LDA run on MnAl2Ge (Cmcm, No. 63), (001)-oriented surface, thickness t = 7.9 Å finished: magnetic moment per atom = 0.10 μB per atom
r²SCAN+rVV10 run on Rh3Ni4 (I4/mmm), (001) surface, 12.2 Å film finished: magnetic moment per atom = 0.92 μB per atom